Calculated properties

* BaYF<sub>5</sub> in P4/mmm, #123, neutral vacancy on the Y sublattice, 28-atom cell: TPSSh computed largest spacing between adjacent energy levels near the Fermi level 7.127 eV, computed E<sub>gap</sub> (HOMO-LUMO) 0.169 eV, net magnetic moment of the simulation cell (spin only) 3 μB, largest local magnetic moment (spin contribution) 0.367 μB
* Sr<sub>2</sub>SbBr in R-3m, #166, neutral vacancy on the Sb sublattice, 28-atom cell: HSE (remark: doubtful) net magnetic moment of the simulation cell (spin only) 1 μB
* HfVMo<sub>14</sub> in Cmmm, #65, neutral vacancy on the Mo sublattice (site 6 of 6), 32-atom cell: r²SCAN+D3(BJ)-ATM density of states N(E) averaged over approximately E<sub>F</sub> ± 0.4 eV 0.606 states/eV per atom
* Ga<sub>2</sub>AlAs<sub>3</sub> (100) in C2, #5, 12.0 Å film: DFT-LDA γ<sub>surf</sub> 0.87 J/m2